Simulation summary

Ca6SiGeO2 (Fm-3m) by SevenNet-l3i5 (machine-learned potential) (remark: doubtful: the cell and its end members may not have kept one structure) => excess enthalpy over a mechanical mixture of Pm-3m Ca3GeO and Pm-3m Ca3SiO 0.975 meV per atom